{"compound": "CO adsorbed on α-cristobalite SiO2(101) with 4.9 OCH3 per nm²", "system": "coverage 0.61 per nm², intact", "method": "r2SCAN+rVV10", "remark": "at best metastable, as a reacted form is lower in r2SCAN+rVV10", "shortest nonbonded C···O distance between adsorbate C and surface O [angstrom]": 2.93, "largest C-O bond length change upon adsorption [angstrom]": 0.001}